compound  space group  system  theory  remark  result
monoclinic TlGa2(BO3)3  Cc  -  r2SCAN+rVV10  -  electrons' distance to the next band at their edge 1.60 eV; holes' least distance to the next band, among the states near their edge 0.07 eV; hole mass in the lightest direction 1.66 mₑ; hole mass in the heaviest direction 13.81 mₑ; distance from the holes' edge to the other spin's 0.00 eV; holes' distance to the next band at their edge 0.23 eV
monoclinic CeSn3O8  P2/c  (211) facet  DFT (r2SCAN)  -  ionization energy 7.17 eV
monoclinic W10Sb3Se17  Pm  -  r2SCAN+rVV10  the magnetic order is undecided  net magnetic moment 0.01 μB/atom
orthorhombic K2AlAsS  Pbam  (010) facet, atoms: as cut  r2SCAN+rVV10  -  semilocal ionisation energy 2.91 eV; semilocal electron affinity 0.64 eV
tetragonal Cs3RbLi3Te3  P4/nmm  -  r2SCAN+rVV10  -  elongation of the equilibrium shape 1; flatness of the equilibrium shape 2.97; share of the equilibrium shape on its main form of face 61 %; mean surface energy of the equilibrium shape 0.17 J/m²; formation energy of a 5 nm particle -1.057 eV per atom
Ba3Ga3Sn2SbO14  P321  -  G0W0 with spin-orbit coupling  -  calculated band gap 4.88 eV
monoclinic KSc8Zr12C16S2Cl6  C2/m  -  DFT (r2SCAN)  -  net magnetic moment 0.00 μB/atom
trigonal Sr14Ni7O27  P321  -  DFT (r2SCAN)  -  shear modulus 57 GPa; Young's modulus 147 GPa
cubic LiPtIn2  Fm-3m  -  r2SCAN+rVV10  -  bulk modulus 107 GPa
orthorhombic Al  Immm  -  DFT (r2SCAN)  -  net magnetic moment 0.00 μB/atom
Ti8N5  Pmm2  no spin  DFT (r2SCAN)  -  formation energy -1.60 eV/atom
rhombohedral CuAsS2  R-3  -  r2SCAN+rVV10  -  calculated least direct gap 1.09 eV
rhombohedral CaMg2Pd9  R-3  -  DFT (r2SCAN)  -  net magnetic moment 0.00 μB/atom
monoclinic Nb3SbTe3Se2  Cm  -  rev-vdW-DF2, for its lowest face  -  surface energy 0.27 J/m²; work function 5.27 eV
rhombohedral Ga2(SeO4)3  R-3  -  r2SCAN+rVV10  -  net magnetic moment 0.00 μB/atom
hexagonal ErTa7O19  P-6c2  -  DFT (r2SCAN)  4f moments left out  net magnetic moment 0.00 μB/atom
zinc-blende BePo  F-43m  interstitial H  the study of a defect (r2SCAN+rVV10, against HSE06's band edges)  -  defect's formation energy in mid-gap, under the growth that favours it 1.34 eV
orthorhombic Rb2GeCl4  Pnma  (102) facet  r2SCAN+rVV10  -  surface energy 0.24 J/m2
pyrochlore Dy2Ru2O7  -  -  hybrid DFT (HSE06)  4f levels left out  calculated least direct gap 1.78 eV
trigonal Ge2O3(TeO3)  P31m  -  HSE06 with spin-orbit coupling where it matters, over all directions  -  mean electron effective mass 0.85 m_e
Ag2ScAlHf2Se8  P2221  -  hybrid DFT (HSE06)  -  calculated band gap 1.27 eV
monoclinic K2Mg4TiF14  C2/m  -  DFT (r2SCAN)  -  shear modulus 30 GPa; Young's modulus 76 GPa
rhombohedral ScH2Br  R-3m  -  DFT (r2SCAN)  -  net magnetic moment 0.00 μB/atom
orthorhombic Ag3SbS4  Pmn21  -  the study of doping limits (r2SCAN, against HSE06's band edges)  -  n-type doping limit below the conduction-band bottom -0.06 eV; p-type doping limit above the valence-band top 0.04 eV
Cu7Te6  P-3m1  -  r2SCAN+rVV10  -  volume 22.0 Å³/atom
orthorhombic Cs3SbS4  Pnma  -  r2SCAN+rVV10  -  density 3.76 g/cm³; energy above competing phases -69 meV/atom; cohesive energy 3.30 eV/atom
orthorhombic Nb2Mo3O14  Pmn21  (010) facet  DFT (r2SCAN)  -  ionization energy 7.70 eV
trigonal CsAlWSi2N5  P3  -  r2SCAN+rVV10  -  formation energy -1.09 eV/atom
La3GeTe2  C2/m  (131) surface  r2SCAN+rVV10  -  surface energy 0.69 J/m2
monoclinic SrPr2Sc2O7  P21  -  r2SCAN+rVV10  -  density 5.66 g/cm³; energy above competing phases 23 meV/atom
monoclinic HgIn2Te2  P21/m  -  r2SCAN+rVV10  -  density 7.55 g/cm³; energy above competing phases 86 meV/atom; cohesive energy 2.47 eV/atom; states at Fermi level 0.35 per eV per atom
rhombohedral Ge23WN32  R-3m  -  DFT (r2SCAN)  -  formation energy -0.03 eV/atom